Calculated properties

A gain peak (mostly the umbrella of CH3 bonded to three Mo) in the infrared difference spectrum (after less before, reacting groups only, field normal to the surface, 20 cm-1 line width) of the step Pt(MeCp)Me3 → Pt(MeCp)Me2* + Me* on uncovered (110) face of molybdenum (supercell cross-section 1.1 nm²) was studied in r2SCAN+rVV10 (remark: not checked against measurements; other bonds also changed, which the equation doesn't show; the product may have lower forms), where its increase in infrared intensity per cell (equivalent single line of the same height) equals 5.2 km/mol.
Within r2SCAN+rVV10, a gain peak (mostly the As-H stretch of AsH2 bonded to Si) in the infrared difference spectrum (after less before, reacting groups only, field normal to the surface, 20 cm-1 line width) of the step AsH3(g) → AsH2* + H* (at the two atoms of one dimer (bare Si and bare C)) on clean Si(001)-2×1 (2.4 nm² cell) (remark: not checked against measurements; the product may have lower forms) is found to have an increase in infrared intensity per cell (equivalent single line of the same height) of 3.4 km/mol.
Within r2SCAN+rVV10, a gain peak (mostly the O-H stretch of hydrogen-bonded OH bonded to Si) in the infrared difference spectrum (after less before, reacting groups only, field normal to the surface, 20 cm-1 line width) of the step O-Hf(OMe)3* → O-HfH(OMe)2* + H2C=O (earlier: Hf(OMe)4 monomer binds at O-H and loses OMe as MeOH) on α-cristobalite SiO2(101) with 4.9 single silanols per nm² (1.6 nm² cell) (remark: not checked against measurements; the product may have lower forms) is found to have an increase in infrared intensity per cell (equivalent single line of the same height) of 280 km/mol.
A gain peak (mostly the rock of CH3 bonded to N; the higher in wavenumber of 2 such) in the infrared difference spectrum (after less before, reacting groups only, field normal to the surface, 20 cm-1 line width) of the step Ti(NMe2)4 → Ti(NMe2)3* + NMe2* on uncovered (0001) face of ruthenium (supercell cross-section 1.0 nm²) was studied in r2SCAN+rVV10 (remark: not checked against measurements; the product may have lower forms), where its increase in infrared intensity per cell (equivalent single line of the same height) equals 7.9 km/mol.